Within r2SCAN + SOC, ordered GeTe0.25Se0.75 in Pmn2_1, No. 31 is found to have an Eg (r2SCAN+SOC) of 0.64 eV.